Simulation summary

| Crystal | Method | Length of the breaking B-C bond in the transition state [angstrom] | Magnitude of the imaginary frequency at the transition state in the rigid-slab approximation [cm⁻¹] | Bader charge on the adsorbate in the transition state (net) [e] | Change in forward activation energy on including zero-point energy [eV] |
|---|---|---|---|---|---|
| the reaction BC* → B* + C* on Mo(110) | rev-vdW-DF2 | 2.29 | 255 | -1.53 | -0.07 |